Within DFT (r2SCAN), SrRu2O4 in P21/m is found to have a net moment of 0.00 μB per atom. monoclinic SnTaO4 in C2/c was studied in r2SCAN+rVV10, where its density equals 7.97 g/cm³, its energy above competing phases equals 2 meV/atom and its cohesive energy equals 6.45 eV/atom. Within DFT (r2SCAN), tetragonal NdZn11 in I4_1/amd is found to have an energy of formation of -0.26 eV per atom. Within r2SCAN+U, orthorhombic TiGeO4 in Cmmm is found to have a calculated least direct gap of 1.86 eV. Al4TaNb3O16 in P2 was studied in DFT (r2SCAN), where its volume equals 10.0 Å³ per atom. monoclinic Sr3Y2P4 in C2/c was studied in DFT (r2SCAN), where its volume equals 30.9 Å³ per atom. Ca3LaNi2Co2N4 in Cmm2 was studied in DFT-PBEsol (remark: the magnetic order is undecided), where its net moment equals 0.00 μB per atom. Within r2SCAN+rVV10, UReO6 in Pc is found to have a net moment of 0.00 μB per atom. monoclinic Sn2NbSiS6 in C2 was studied in r2SCAN+rVV10, where its calculated band gap equals 0.00 eV. Within hybrid DFT (HSE06), tetragonal Al2S3 in I-42d is found to have a calculated band gap of 4.80 eV. In the lab, Al2S3 (wurtzite) shows a band gap of 4.1 eV (298 K). Mg2SiO4 in I-4 was studied in DFT (r2SCAN), where its net moment equals 0.00 μB per atom. orthorhombic Ca2PdAs in Cmcm was studied in DFT (r2SCAN), where its net moment equals 0.00 μB per atom. orthorhombic Nb4AlC2 in Cmcm was studied in r2SCAN+DMFT at 600 K with a fixed double counting, paramagnetic, where its paramagnet's gap by DMFT equals 0.0 eV, its mass enhancement by DMFT equals 1.08, its largest instantaneous local moment along one axis by DMFT equals 1.68 μB and its paramagnet's largest lasting local moment along one axis by DMFT equals 0.10 μB. tetragonal NdPd3H4 in P4mm was studied in r2SCAN+rVV10, where its volume equals 11.3 Å³ per atom. Within DFT (r2SCAN), orthorhombic Mn3WN4 in Pmn2_1 is found to have a bulk modulus of 130 GPa. Within diffusion Monte Carlo on cohesion (with LDA's fixed nodes), orthorhombic CsAl2I7 in Pnma is found to have a cohesive energy by diffusion Monte Carlo of 2.78 eV per atom.